DFT results

Formula; Case; Theory; Remark; Result
bare (0001) face of cobalt; "reaction HfCl4 → HfCl3* + Cl* at a full inhibitor layer of butylphosphonic acid (bound by BuPO3H2 → PC4H10O3* + ½ H2; 5.4 per nm²), less one molecule per cell,, 1.47 nm² cell, gas at 10 Pa"; transition-state theory on r2SCAN+rVV10; "not checked against measurements; from a constrained structure, not a true saddle; the inhibitors move aside, over an unknown barrier; the product can fall back, so it assumes a further step that takes 1 s; the top may be a constrained point on the way into the layer; with estimated vibrations"; "log10 of the net rate per site in s⁻¹ at 150 °C, for this reaction in the absence of competing ones 1.7; log10 of the net rate per site in s⁻¹ at 250 °C, for this reaction in the absence of competing ones -1.0; log10 of the net rate per site in s⁻¹ at 350 °C, for this reaction in the absence of competing ones -2.8"
bare (0001) face of ruthenium; "reaction [C5H14NSi]* + NiCp2 → C5H5* + [C5H14NSi]Ni(C5H5)* (NiCp2 = bis(cyclopentadienyl)nickel) at a full inhibitor layer of (dimethylamino)trimethylsilane (bound by SiMe3(NMe2) → SiC5H14N* + ½ H2; 1.9 per nm²), 1.57 nm² cell, gas at 10 Pa"; transition-state theory on optB88-vdW//r2SCAN+rVV10; "not checked against measurements; from a constrained structure, not a true saddle; the final products' energy is unknown; with estimated vibrations"; "log10 of the net rate per site in s⁻¹ at 150 °C, for this reaction in the absence of competing ones -31.7; log10 of the net rate per site in s⁻¹ at 250 °C, for this reaction in the absence of competing ones -26.1; log10 of the net rate per site in s⁻¹ at 350 °C, for this reaction in the absence of competing ones -22.3"
bare (111) face of platinum; reaction Ru(EtCp)(dmpd) → Ru(EtCp)* + dmpd* (Ru(EtCp)(dmpd) = (2,4-dimethylpentadienyl)(ethylcyclopentadienyl)ruthenium), 1.07 nm² cell, gas at 10 Pa; transition-state theory on r2SCAN+rVV10; "this method missed its lab check on sticking probabilities; a higher saddle may lie on the way; crowded by its periodic images; its electronic state is in doubt; the adsorbed molecule has a nearly broken bond; the saddle may be that of another motion; with estimated vibrations"; "log10 of the net rate per site in s⁻¹ at 150 °C, for this reaction in the absence of competing ones -4.4; log10 of the net rate per site in s⁻¹ at 250 °C, for this reaction in the absence of competing ones -0.9; log10 of the net rate per site in s⁻¹ at 350 °C, for this reaction in the absence of competing ones 1.4; log10 of the net rate per site in s⁻¹ at 450 °C, for this reaction in the absence of competing ones 2.7"
bare Ir(111); "reaction HfCl4 → HfCl3* + Cl* at a full inhibitor layer of (dimethylamino)trimethylsilane (bound by SiMe3(NMe2) → SiC5H14N* + ½ H2; 1.9 per nm²), less one molecule per cell,, 1.59 nm² cell, gas at 10 Pa"; transition-state theory on r2SCAN+rVV10; "not checked against measurements; the product can fall back, so it assumes a further step that takes 1 s; with estimated vibrations"; "log10 of the net rate per site in s⁻¹ at 150 °C, for this reaction in the absence of competing ones -3.6; log10 of the net rate per site in s⁻¹ at 250 °C, for this reaction in the absence of competing ones -2.7; log10 of the net rate per site in s⁻¹ at 350 °C, for this reaction in the absence of competing ones -2.2"
bare TiN(100); "reaction C6H18NSi2* → CH3* + C5H15NSi2* at a full inhibitor layer of hexamethyldisilazane (bound by SiMe3(NHSiMe3) → Si2C6H18N* + ½ H2; 1.7 per nm²), 1.78 nm² cell"; transition-state theory on rev-vdW-DF2//r2SCAN+rVV10; "r2SCAN+rVV10 missed its lab check on layers' densities and losses; an unconfirmed saddle; faster ways of decomposing weren't searched; the product can fall back, so it assumes a further step that takes 1 s; the products may lie far above their lowest places; the saddle may be that of another motion; with estimated vibrations"; "log10 of the net rate per site in s⁻¹ at 150 °C, for this reaction in the absence of competing ones -10.7; log10 of the net rate per site in s⁻¹ at 250 °C, for this reaction in the absence of competing ones -8.7; log10 of the net rate per site in s⁻¹ at 350 °C, for this reaction in the absence of competing ones -7.3; log10 of the net rate per site in s⁻¹ at 450 °C, for this reaction in the absence of competing ones -6.3"
a-SiO₂ with an OH site density of 4.1 sites/nm²; "reaction O-H* + Ru(EtCp)2 → O-Ru(EtCp)* + EtCpH (Ru(EtCp)2 = bis(ethylcyclopentadienyl)ruthenium) at a full inhibitor layer of 1,3-diisopropylimidazol-2-ylidene (bound by IiPr + H* → C9H17N2*; 0.7 per nm²), 1.45 nm² cell, gas at 10 Pa"; transition-state theory on optB88-vdW//r2SCAN+rVV10; "not checked against measurements; one patch of a glass that a learned potential made; the product can fall back, so it assumes a further step that takes 1 s; the slab has a lower form; with estimated vibrations"; "log10 of the net rate per site in s⁻¹ at 250 °C, for this reaction in the absence of competing ones -11.2; log10 of the net rate per site in s⁻¹ at 350 °C, for this reaction in the absence of competing ones -8.8"
m-HfO₂(1̄11) with surface hydroxyls present as bridging OH (2.3 nm⁻²) and terminal OH (2.3 nm⁻²); "reaction O-H* + HfCl4 → O-HfCl3* + HCl at a full inhibitor layer of butanethiol (bound by BuSH + OH* → C4H9S* + H2O; 3.8 per nm²), less one molecule per cell,, 1.31 nm² cell, gas at 10 Pa"; transition-state theory on rev-vdW-DF2//r2SCAN+rVV10; "not checked against measurements; from a constrained structure, not a true saddle; with estimated vibrations"; "log10 of the net rate per site in s⁻¹ at 150 °C, for this reaction in the absence of competing ones 4.1; log10 of the net rate per site in s⁻¹ at 250 °C, for this reaction in the absence of competing ones 4.1; log10 of the net rate per site in s⁻¹ at 350 °C, for this reaction in the absence of competing ones 4.1"
(0001)-oriented β-Si₃N₄ surface functionalized with chlorine at 6.0 atoms/nm² and NH at 6.0 groups/nm²; reaction N-H* + RuO4 → N-RuO3(OH)*, 1.50 nm² cell, gas at 10 Pa; transition-state theory on optB88-vdW//r2SCAN+rVV10; "r2SCAN+rVV10 missed its lab check on sticking probabilities; the product can fall back, so it assumes a further step that takes 1 s; with estimated vibrations"; "log10 of the net rate per site in s⁻¹ at 150 °C, for this reaction in the absence of competing ones -43.9; log10 of the net rate per site in s⁻¹ at 250 °C, for this reaction in the absence of competing ones -37.8; log10 of the net rate per site in s⁻¹ at 350 °C, for this reaction in the absence of competing ones -33.6; log10 of the net rate per site in s⁻¹ at 450 °C, for this reaction in the absence of competing ones -30.6"
hydrogen-passivated Si₀.₅Ge₀.₅(100)-(2×1) surface with a single H on every dimer atom; reaction Ge-H* + SiH3Cl → Ge-Cl* + SiH4, 1.22 nm² cell, gas at 10 Pa; transition-state theory on r2SCAN+rVV10; "this method missed its lab check on sticking probabilities; one random arrangement of the alloy"; "log10 of the net rate per site in s⁻¹ at 150 °C, for this reaction in the absence of competing ones -15.0; log10 of the net rate per site in s⁻¹ at 250 °C, for this reaction in the absence of competing ones -11.9; log10 of the net rate per site in s⁻¹ at 350 °C, for this reaction in the absence of competing ones -9.8; log10 of the net rate per site in s⁻¹ at 450 °C, for this reaction in the absence of competing ones -8.2"
bare (110) face of molybdenum; "reaction C2H5S* → C2H5* + S* at a full inhibitor layer of diethyl sulfide (bound by Et2S → C2H5S* + C2H5*; 2.6 per nm²), 1.54 nm² cell"; transition-state theory on optB88-vdW//r2SCAN+rVV10; "r2SCAN+rVV10 missed its lab check on layers' densities and losses; other bonds change too; the loss may only thin the layer; the product can fall back, so it assumes a further step that takes 1 s; the products may lie far above their lowest places; the reference surface relaxed to a lower form; with estimated vibrations"; "log10 of the net rate per site in s⁻¹ at 150 °C, for this reaction in the absence of competing ones 7.5; log10 of the net rate per site in s⁻¹ at 250 °C, for this reaction in the absence of competing ones 6.1; log10 of the net rate per site in s⁻¹ at 350 °C, for this reaction in the absence of competing ones 5.1; log10 of the net rate per site in s⁻¹ at 450 °C, for this reaction in the absence of competing ones 4.4"
a-Al₂O₃ with an OH site density of 7.2 sites/nm²; "reaction O-[C4H12NSi]* + WCl5 → O-WCl4* + [C4H12NSi]Cl at a full inhibitor layer of bis(dimethylamino)dimethylsilane (bound by SiMe2(NMe2)2 + H* → SiC4H12N* + C2H7N; 1.8 per nm²), 1.11 nm² cell, gas at 10 Pa"; transition-state theory on r2SCAN+rVV10; "not checked against measurements; from a constrained structure, not a true saddle; one patch of a glass that a learned potential made; the slab has a lower form; the true top may be higher; with estimated vibrations"; "log10 of the net rate per site in s⁻¹ at 250 °C, for this reaction in the absence of competing ones 3.5; log10 of the net rate per site in s⁻¹ at 400 °C, for this reaction in the absence of competing ones 2.4; log10 of the net rate per site in s⁻¹ at 550 °C, for this reaction in the absence of competing ones 1.7"
hydroxylated hexagonal La₂O₃(0001) slab with a surface OH concentration of 10.0 nm⁻²; "reaction [C4H9S]* + HfCl4 → Cl* + [C4H9S]HfCl3 at a full inhibitor layer of butanethiol (bound by BuSH + OH* → C4H9S* + H2O; 5.8 per nm²), 1.20 nm² cell, gas at 10 Pa"; transition-state theory on rev-vdW-DF2//r2SCAN+rVV10; "not checked against measurements; a higher saddle may lie on the way; from a constrained structure, not a true saddle; other bonds change too; the slab has a lower form; the surface has many forms, and lower ones may exist; with estimated vibrations"; "log10 of the net rate per site in s⁻¹ at 150 °C, for this reaction in the absence of competing ones -29.2; log10 of the net rate per site in s⁻¹ at 250 °C, for this reaction in the absence of competing ones -24.1; log10 of the net rate per site in s⁻¹ at 350 °C, for this reaction in the absence of competing ones -20.6"
bare W(110); "reaction [C6H5O3P]H* + Hf(NMe2)4 → [C6H5O3P]Hf(NMe2)3* + HNMe2 (Hf(NMe2)4 = tetrakis(dimethylamido)hafnium) at a full inhibitor layer of phenylphosphonic acid (bound by PhPO3H2 → PC6H6O3* + ½ H2; 2.0 per nm²), 1.48 nm² cell, gas at 10 Pa"; transition-state theory on optB88-vdW//r2SCAN+rVV10; "not checked against measurements; an upper limit; other bonds change too; with estimated vibrations"; "log10 of the net rate per site in s⁻¹ at 150 °C, for this reaction in the absence of competing ones 4.1; log10 of the net rate per site in s⁻¹ at 250 °C, for this reaction in the absence of competing ones 4.1; log10 of the net rate per site in s⁻¹ at 350 °C, for this reaction in the absence of competing ones 4.0"
Mo native oxide, modeled as a-MoO₃ with 4.1 OH/nm²; "reaction O-H* + Hf(NMe2)4 → O-Hf(NMe2)3* + HNMe2 (Hf(NMe2)4 = tetrakis(dimethylamido)hafnium) at a full inhibitor layer of bis(dimethylamino)dimethylsilane (bound by SiMe2(NMe2)2 + H* → SiC4H12N* + C2H7N; 2.0 per nm²), less one molecule per cell,, 1.46 nm² cell, gas at 10 Pa"; transition-state theory on r2SCAN+rVV10; "not checked against measurements; from a constrained structure, not a true saddle; its electronic state is in doubt; one patch of a glass that a learned potential made; with estimated vibrations"; "log10 of the net rate per site in s⁻¹ at 150 °C, for this reaction in the absence of competing ones 4.1; log10 of the net rate per site in s⁻¹ at 250 °C, for this reaction in the absence of competing ones 4.1; log10 of the net rate per site in s⁻¹ at 350 °C, for this reaction in the absence of competing ones 4.0"
hydroxylated monoclinic ZrO₂(1̄11) with 4.5 bridging OH nm⁻²; "reaction O-[C3H9Si]* + MoO2Cl2 → O-MoO2Cl* + [C3H9Si]Cl at a full inhibitor layer of (dimethylamino)trimethylsilane (bound by SiMe3(NMe2) + H* → SiC3H9* + C2H7N; 3.0 per nm²), 1.33 nm² cell, gas at 10 Pa"; transition-state theory on r2SCAN+rVV10; "not checked against measurements; from a constrained structure, not a true saddle; the top may be a constrained point on the way into the layer; with estimated vibrations"; "log10 of the net rate per site in s⁻¹ at 250 °C, for this reaction in the absence of competing ones -8.7; log10 of the net rate per site in s⁻¹ at 400 °C, for this reaction in the absence of competing ones -7.2; log10 of the net rate per site in s⁻¹ at 550 °C, for this reaction in the absence of competing ones -6.3"
bare cubic-phase TaN(100) with a distortion; "reaction Ru(EtCp)(dmpd) → C14H19Ru* + H* (by C-H scission, on the surface's metal atoms; Ru(EtCp)(dmpd) = (2,4-dimethylpentadienyl)(ethylcyclopentadienyl)ruthenium), 1.54 nm² cell, gas at 10 Pa"; transition-state theory on optB88-vdW//r2SCAN+rVV10; "r2SCAN+rVV10 missed its lab check on sticking probabilities; a higher saddle may lie on the way; a structure isn't fully relaxed; assumes that the H is carried off; crowded by its periodic images; its electronic state is in doubt; other bonds change too; the adsorbed molecule has a nearly broken bond; the ideal slab's distortion is peculiar to this cell"; "log10 of the net rate per site in s⁻¹ at 150 °C, for this reaction in the absence of competing ones -4.0; log10 of the net rate per site in s⁻¹ at 250 °C, for this reaction in the absence of competing ones -0.5; log10 of the net rate per site in s⁻¹ at 350 °C, for this reaction in the absence of competing ones 1.9; log10 of the net rate per site in s⁻¹ at 450 °C, for this reaction in the absence of competing ones 3.5"
amorphous WO3 with 4.1 OH per nm² (a model of tungsten's native oxide), carrying the product of O-H* + Ru(dmpd)2 → O-Ru(dmpd)* + Hdmpd; reaction Ru(dmpd)* + H2 → RuH* + Hdmpd, 1.46 nm² cell, gas at 10 Pa; transition-state theory on HSE06-D3(BJ)//r2SCAN+rVV10; "not checked against measurements; a structure isn't fully relaxed; one patch of a glass that a learned potential made; the precursor's own reaction is doubtful; the product can fall back, so it assumes a further step that takes 1 s"; "log10 of the net rate per site in s⁻¹ at 150 °C, for this reaction in the absence of competing ones -7.6; log10 of the net rate per site in s⁻¹ at 250 °C, for this reaction in the absence of competing ones -8.2; log10 of the net rate per site in s⁻¹ at 350 °C, for this reaction in the absence of competing ones -8.7; log10 of the net rate per site in s⁻¹ at 450 °C, for this reaction in the absence of competing ones -9.0"
bare Cu(110); "reaction C5H14NSi* → CH2* + C4H12NSi* at a full inhibitor layer of (dimethylamino)trimethylsilane (bound by SiMe3(NMe2) → SiC5H14N* + ½ H2; 1.9 per nm²), 1.08 nm² cell"; transition-state theory on r2SCAN+rVV10; "this method missed its lab check on layers' densities and losses; faster ways of decomposing weren't searched; the product can fall back, so it assumes a further step that takes 1 s; the products may lie far above their lowest places; the saddle may be that of another motion; with estimated vibrations"; "log10 of the net rate per site in s⁻¹ at 150 °C, for this reaction in the absence of competing ones -13.2; log10 of the net rate per site in s⁻¹ at 250 °C, for this reaction in the absence of competing ones -10.7; log10 of the net rate per site in s⁻¹ at 350 °C, for this reaction in the absence of competing ones -8.9; log10 of the net rate per site in s⁻¹ at 450 °C, for this reaction in the absence of competing ones -7.7"
bare CoSi2(111), ending in a Si-Co-Si trilayer; "reaction HfCl4 → HfCl3* + Cl* at a full inhibitor layer of butanethiol (bound by BuSH → C4H9S* + H*; 3.6 per nm²), 1.10 nm² cell, gas at 10 Pa"; transition-state theory on rev-vdW-DF2//r2SCAN+rVV10; "not checked against measurements; an unconfirmed saddle; the product can fall back, so it assumes a further step that takes 1 s; with estimated vibrations"; "log10 of the net rate per site in s⁻¹ at 150 °C, for this reaction in the absence of competing ones -16.2; log10 of the net rate per site in s⁻¹ at 250 °C, for this reaction in the absence of competing ones -15.6; log10 of the net rate per site in s⁻¹ at 350 °C, for this reaction in the absence of competing ones -15.2"